* Pt2Ga2Te5 (C2/m): PET-MAD, harmonic, on a structure that the potential relaxed and DFT didn't lowest optical phonon at Γ (negative if imaginary) by a learned potential 32 cm⁻¹, highest phonon at Γ without the LO shift by a learned potential 239 cm⁻¹, lowest phonon among the waves that double the cell (negative if imaginary) by a learned potential 13 cm⁻¹, most imaginary phonon (negative, or 0 if there is none) by a learned potential 0 cm⁻¹, top of the phonon spectrum by a learned potential 245 cm⁻¹, mean phonon frequency by a learned potential 120 cm⁻¹
* monoclinic Sc₂WO₅ (P2₁/c): PET-MAD, harmonic, on a structure that the potential relaxed and DFT didn't lowest optical phonon at Γ (negative if imaginary) by a learned potential 49 cm⁻¹, highest phonon at Γ without the LO shift by a learned potential 704 cm⁻¹, lowest phonon among the waves that double the cell (negative if imaginary) by a learned potential 22 cm⁻¹, most imaginary phonon (negative, or 0 if there is none) by a learned potential 0 cm⁻¹, top of the phonon spectrum by a learned potential 724 cm⁻¹, mean phonon frequency by a learned potential 369 cm⁻¹
* Mg3WP4 (P-3): PET-MAD, harmonic, on a structure that the potential relaxed and DFT didn't lowest optical phonon at Γ (negative if imaginary) by a learned potential 25 cm⁻¹, highest phonon at Γ without the LO shift by a learned potential 554 cm⁻¹, lowest phonon among the waves that double the cell (negative if imaginary) by a learned potential 10 cm⁻¹, most imaginary phonon (negative, or 0 if there is none) by a learned potential 0 cm⁻¹, top of the phonon spectrum by a learned potential 554 cm⁻¹, mean phonon frequency by a learned potential 248 cm⁻¹
* MgSi3 (P21/m): PET-MAD, harmonic, on a structure that the potential relaxed and DFT didn't lowest optical phonon at Γ (negative if imaginary) by a learned potential 26 cm⁻¹, highest phonon at Γ without the LO shift by a learned potential 513 cm⁻¹, lowest phonon among the waves that double the cell (negative if imaginary) by a learned potential 14 cm⁻¹, most imaginary phonon (negative, or 0 if there is none) by a learned potential 0 cm⁻¹, top of the phonon spectrum by a learned potential 513 cm⁻¹, mean phonon frequency by a learned potential 294 cm⁻¹
* monoclinic ZrGe₂N₄ (Pm): PET-MAD, harmonic, on a structure that the potential relaxed and DFT didn't lowest optical phonon at Γ (negative if imaginary) by a learned potential 33 cm⁻¹, highest phonon at Γ without the LO shift by a learned potential 896 cm⁻¹, lowest phonon among the waves that double the cell (negative if imaginary) by a learned potential 17 cm⁻¹, most imaginary phonon (negative, or 0 if there is none) by a learned potential 0 cm⁻¹, top of the phonon spectrum by a learned potential 913 cm⁻¹, mean phonon frequency by a learned potential 433 cm⁻¹
* monoclinic Zn₂Ga₂O₅ (P2₁): PET-MAD, harmonic, on a structure that the potential relaxed and DFT didn't lowest optical phonon at Γ (negative if imaginary) by a learned potential 41 cm⁻¹, highest phonon at Γ without the LO shift by a learned potential 712 cm⁻¹, lowest phonon among the waves that double the cell (negative if imaginary) by a learned potential 15 cm⁻¹, most imaginary phonon (negative, or 0 if there is none) by a learned potential 0 cm⁻¹, top of the phonon spectrum by a learned potential 722 cm⁻¹, mean phonon frequency by a learned potential 353 cm⁻¹
* YMnInO5 (Pbam): PET-OMat, harmonic, on a structure that the potential relaxed and DFT didn't lowest optical phonon at Γ (negative if imaginary) by a learned potential 57 cm⁻¹, highest phonon at Γ without the LO shift by a learned potential 690 cm⁻¹, lowest phonon among the waves that double the cell (negative if imaginary) by a learned potential 46 cm⁻¹, most imaginary phonon (negative, or 0 if there is none) by a learned potential 0 cm⁻¹, top of the phonon spectrum by a learned potential 692 cm⁻¹, mean phonon frequency by a learned potential 345 cm⁻¹
* Si2Se3 (C2/m): PET-MAD, harmonic, on a structure that the potential relaxed and DFT didn't lowest optical phonon at Γ (negative if imaginary) by a learned potential 40 cm⁻¹, highest phonon at Γ without the LO shift by a learned potential 519 cm⁻¹, lowest phonon among the waves that double the cell (negative if imaginary) by a learned potential 17 cm⁻¹, most imaginary phonon (negative, or 0 if there is none) by a learned potential 0 cm⁻¹, top of the phonon spectrum by a learned potential 519 cm⁻¹, mean phonon frequency by a learned potential 224 cm⁻¹
* monoclinic Nb₅Si₂ (P2₁/m): PET-MAD, harmonic, on a structure that the potential relaxed and DFT didn't lowest optical phonon at Γ (negative if imaginary) by a learned potential 38 cm⁻¹, highest phonon at Γ without the LO shift by a learned potential 437 cm⁻¹, lowest phonon among the waves that double the cell (negative if imaginary) by a learned potential 19 cm⁻¹, most imaginary phonon (negative, or 0 if there is none) by a learned potential 0 cm⁻¹, top of the phonon spectrum by a learned potential 437 cm⁻¹, mean phonon frequency by a learned potential 226 cm⁻¹
* tetragonal TiTa₂AgZnSn₂Ge (I4): PET-OMat, harmonic, on a structure that the potential relaxed and DFT didn't lowest optical phonon at Γ (negative if imaginary) by a learned potential 20 cm⁻¹, highest phonon at Γ without the LO shift by a learned potential 288 cm⁻¹, lowest phonon among the waves that double the cell (negative if imaginary) by a learned potential 9 cm⁻¹, most imaginary phonon (negative, or 0 if there is none) by a learned potential 0 cm⁻¹, top of the phonon spectrum by a learned potential 289 cm⁻¹, mean phonon frequency by a learned potential 140 cm⁻¹
* monoclinic CsClO₄ (P2/c): a learned potential, harmonic, on a structure that the potential relaxed and DFT didn't lowest optical phonon at Γ (negative if imaginary) by a learned potential 20 cm⁻¹, highest phonon at Γ without the LO shift by a learned potential 1190 cm⁻¹, lowest phonon among the waves that double the cell (negative if imaginary) by a learned potential 22 cm⁻¹, most imaginary phonon (negative, or 0 if there is none) by a learned potential 0 cm⁻¹, top of the phonon spectrum by a learned potential 1191 cm⁻¹, mean phonon frequency by a learned potential 437 cm⁻¹
* trigonal Rh₅AuC₄ (P3): PET-MAD, harmonic, on a structure that the potential relaxed and DFT didn't lowest optical phonon at Γ (negative if imaginary) by a learned potential -24 cm⁻¹, highest phonon at Γ without the LO shift by a learned potential 1688 cm⁻¹, lowest phonon among the waves that double the cell (negative if imaginary) by a learned potential -24 cm⁻¹, top of the phonon spectrum by a learned potential 2070 cm⁻¹
* monoclinic Bi₂MoO₅ (Pc): PET-MAD, harmonic, on a structure that the potential relaxed and DFT didn't lowest optical phonon at Γ (negative if imaginary) by a learned potential -15 cm⁻¹, highest phonon at Γ without the LO shift by a learned potential 940 cm⁻¹, lowest phonon among the waves that double the cell (negative if imaginary) by a learned potential -19 cm⁻¹, most imaginary phonon (negative, or 0 if there is none) by a learned potential -19 cm⁻¹, top of the phonon spectrum by a learned potential 947 cm⁻¹
* rhombohedral Eu₃Cu₂Se₄ (R3̄m): PET-OMat, harmonic, on a structure that the potential relaxed and DFT didn't lowest optical phonon at Γ (negative if imaginary) by a learned potential 18 cm⁻¹, highest phonon at Γ without the LO shift by a learned potential 175 cm⁻¹, lowest phonon among the waves that double the cell (negative if imaginary) by a learned potential -15 cm⁻¹, most imaginary phonon (negative, or 0 if there is none) by a learned potential -15 cm⁻¹, top of the phonon spectrum by a learned potential 175 cm⁻¹
* monoclinic Bi₂O₃ (P2₁): a learned potential, harmonic, on a structure that the potential relaxed and DFT didn't lowest optical phonon at Γ (negative if imaginary) by a learned potential 25 cm⁻¹, highest phonon at Γ without the LO shift by a learned potential 590 cm⁻¹, lowest phonon among the waves that double the cell (negative if imaginary) by a learned potential -5 cm⁻¹, top of the phonon spectrum by a learned potential 630 cm⁻¹
* monoclinic Ba₃ZrO₅ (C2): PET-MAD, harmonic, on a structure that the potential relaxed and DFT didn't lowest optical phonon at Γ (negative if imaginary) by a learned potential 57 cm⁻¹, highest phonon at Γ without the LO shift by a learned potential 653 cm⁻¹, lowest phonon among the waves that double the cell (negative if imaginary) by a learned potential 32 cm⁻¹, most imaginary phonon (negative, or 0 if there is none) by a learned potential 0 cm⁻¹, top of the phonon spectrum by a learned potential 749 cm⁻¹, mean phonon frequency by a learned potential 236 cm⁻¹
* orthorhombic MoIrAl₃ (Pnma): PET-OMat, harmonic, on a structure that the potential relaxed and DFT didn't lowest optical phonon at Γ (negative if imaginary) by a learned potential 54 cm⁻¹, highest phonon at Γ without the LO shift by a learned potential 388 cm⁻¹, lowest phonon among the waves that double the cell (negative if imaginary) by a learned potential 31 cm⁻¹, most imaginary phonon (negative, or 0 if there is none) by a learned potential 0 cm⁻¹, top of the phonon spectrum by a learned potential 401 cm⁻¹, mean phonon frequency by a learned potential 229 cm⁻¹
* monoclinic Ba₂NiAlN₃ (P2₁/c): PET-OMat, harmonic, on a structure that the potential relaxed and DFT didn't lowest optical phonon at Γ (negative if imaginary) by a learned potential 32 cm⁻¹, highest phonon at Γ without the LO shift by a learned potential 850 cm⁻¹, lowest phonon among the waves that double the cell (negative if imaginary) by a learned potential 18 cm⁻¹, most imaginary phonon (negative, or 0 if there is none) by a learned potential 0 cm⁻¹, top of the phonon spectrum by a learned potential 860 cm⁻¹, mean phonon frequency by a learned potential 297 cm⁻¹
* orthorhombic Ni₂HfO₅ (Pbam): PET-OMat, harmonic, on a structure that the potential relaxed and DFT didn't lowest optical phonon at Γ (negative if imaginary) by a learned potential 75 cm⁻¹, highest phonon at Γ without the LO shift by a learned potential 708 cm⁻¹, lowest phonon among the waves that double the cell (negative if imaginary) by a learned potential 58 cm⁻¹, most imaginary phonon (negative, or 0 if there is none) by a learned potential 0 cm⁻¹, top of the phonon spectrum by a learned potential 711 cm⁻¹, mean phonon frequency by a learned potential 380 cm⁻¹
* Y3ScSi3 (Pmc21): PET-OMat, harmonic, on a structure that the potential relaxed and DFT didn't lowest optical phonon at Γ (negative if imaginary) by a learned potential 42 cm⁻¹, highest phonon at Γ without the LO shift by a learned potential 346 cm⁻¹, lowest phonon among the waves that double the cell (negative if imaginary) by a learned potential 21 cm⁻¹, most imaginary phonon (negative, or 0 if there is none) by a learned potential 0 cm⁻¹, top of the phonon spectrum by a learned potential 347 cm⁻¹, mean phonon frequency by a learned potential 186 cm⁻¹
* rhombohedral Pt₄CuSb₃ (R3̄m): PET-MAD, harmonic, on a structure that the potential relaxed and DFT didn't lowest optical phonon at Γ (negative if imaginary) by a learned potential 4 cm⁻¹, highest phonon at Γ without the LO shift by a learned potential 222 cm⁻¹, lowest phonon among the waves that double the cell (negative if imaginary) by a learned potential -42 cm⁻¹, most imaginary phonon (negative, or 0 if there is none) by a learned potential -42 cm⁻¹, top of the phonon spectrum by a learned potential 238 cm⁻¹
* monoclinic Ga₂O (P2₁/c): PET-MAD, harmonic, on a structure that the potential relaxed and DFT didn't lowest optical phonon at Γ (negative if imaginary) by a learned potential -16 cm⁻¹, highest phonon at Γ without the LO shift by a learned potential 693 cm⁻¹, lowest phonon among the waves that double the cell (negative if imaginary) by a learned potential -35 cm⁻¹, most imaginary phonon (negative, or 0 if there is none) by a learned potential -35 cm⁻¹, top of the phonon spectrum by a learned potential 695 cm⁻¹
* orthorhombic Li₃BaHoO₄ (Pnma): PET-OMat, harmonic, on a structure that the potential relaxed and DFT didn't lowest optical phonon at Γ (negative if imaginary) by a learned potential -45 cm⁻¹, highest phonon at Γ without the LO shift by a learned potential 642 cm⁻¹, lowest phonon among the waves that double the cell (negative if imaginary) by a learned potential -34 cm⁻¹, most imaginary phonon (negative, or 0 if there is none) by a learned potential -45 cm⁻¹, top of the phonon spectrum by a learned potential 669 cm⁻¹
* monoclinic Ca₂Cu₂Te₃ (C2/m): PET-MAD, harmonic, on a structure that the potential relaxed and DFT didn't lowest optical phonon at Γ (negative if imaginary) by a learned potential -35 cm⁻¹, highest phonon at Γ without the LO shift by a learned potential 244 cm⁻¹, lowest phonon among the waves that double the cell (negative if imaginary) by a learned potential -35 cm⁻¹, most imaginary phonon (negative, or 0 if there is none) by a learned potential -35 cm⁻¹, top of the phonon spectrum by a learned potential 245 cm⁻¹